Computed values

Crystal & Theory & Remark & High-frequency relative permittivity ε$_{∞}$ of the film normal to the interface \\
\hline
tetragonal ZrO$_{2}$(101)/1L-MoS$_{2}$ junction & r2SCAN+rVV10 & this method missed its lab check & 5.11 \\